compound  symmetry  functional  result
LiHg₂I  Cmcm, no. 63  r²SCAN+rVV10  distance between the nearest lithium and iodine atoms 2.85 Å; Hg–Hg nearest-neighbor distance 2.97 Å
Pd2PtB  Pmmn  r2SCAN meta-GGA  N(EF) 0.36 per eV per atom
Ca₂Ir₂AlSn₃  Cm, no. 8  r2SCAN meta-GGA  Ca 3d PDOS at EF (states/eV/Ca atom) 0.31; Ir 5d PDOS at EF (states/eV/Ir atom) 0.40; Al 3p PDOS at EF (states/eV/Al atom) 0.31; Sn 5s PDOS at EF (states/eV/Sn atom) 0.037; Sn 5p PDOS at EF (states/eV/Sn atom) 0.36
K₂LiPO₄  C2/m, no. 12  r2SCAN meta-GGA  hole effective mass mh* at 19° from [001] 10 m_0; hole effective mass along [010] 28 m_0; m* of holes at 19° from the normal to (100) 32 m_0
Ti₆Ni₅Cu  P1̄, no. 2  r2SCAN meta-GGA  electric field gradient (EFG) Vzz at copper nuclei -2.85 ×10²¹ V/m²; ηQ(Cu) 0.60; Cu quadrupolar coupling magnitude 15.2 MHz; position of the highest-frequency peak in the copper NQR spectrum 8.03 MHz
NaCoRuCl₆  C2, no. 5  r²SCAN+U  maximum spin moment within an atomic sphere 2.67 μB
YbMnSb₂  P4/nmm, no. 129  r2SCAN meta-GGA  Bader partial charge averaged over Yb sites 1.41 e; Bader partial charge averaged over Mn sites 0.55 e; Bader partial charge averaged over Sb sites -0.98 e
CeFeSi  P4/nmm, no. 129  r2SCAN meta-GGA  L* value 74; a* 2; color parameter b* 3; C*ab 4
Mg2CuIn  I4/mmm  r2SCAN meta-GGA  absorption cross section per particle volume (C_abs/V) for a small sphere immersed in water, 400 to 700 nm 11 μm²/μm³; absorption cross section per particle volume (C_abs/V) for a small sphere immersed in water, 700 to 1350 nm 2.0 μm²/μm³
K3GeF7  P4/mbm  HSE06 hybrid DFT  calculated direct band gap 7.20 eV; calculated band gap in the presence of spin-orbit coupling 7.18 eV
Rb4ZnF6  R-3c  r2SCAN meta-GGA  r²SCAN bandgap excluding SOC 5.42 eV
langasite (La₃Ga₅SiO₁₄)  P3, no. 143  r2SCAN meta-GGA  Bader partial charge averaged over La sites 2.23 e; Bader partial charge averaged over Ga sites 1.96 e; Bader partial charge averaged over Si sites 3.30 e; Bader partial charge averaged over O sites -1.41 e
NiCr₃(PO₄)₄  Pm, no. 6  HSE06 hybrid DFT  calculated band gap 1.34 eV
Pd₉Zn₂In  P4/mmm, no. 123  r2SCAN meta-GGA  11 component of the elastic stiffness tensor in Voigt notation 188 GPa; 12 component of the elastic stiffness tensor in Voigt notation 152 GPa; 13 component of the elastic stiffness tensor in Voigt notation 161 GPa; 33 component of the elastic stiffness tensor in Voigt notation 180 GPa; 44 component of the elastic stiffness tensor in Voigt notation 62.1 GPa; 66 component of the elastic stiffness tensor in Voigt notation 55.4 GPa
C4H8K2N4NiO10  P21/c  r²SCAN+U+rVV10  Bader partial charge averaged over K sites 0.88 e; Bader partial charge averaged over Ni sites 1.00 e; Bader partial charge averaged over C sites 1.50 e; Bader partial charge averaged over O sites -1.09 e; Bader partial charge averaged over N sites -0.74 e; Bader partial charge averaged over H sites 0.64 e
TiNi₁₄Cu  P4/mmm, no. 123  r2SCAN meta-GGA  Bader partial charge averaged over Ti sites 1.42 e; Bader partial charge averaged over Ni sites -0.11 e; Bader partial charge averaged over Cu sites 0.07 e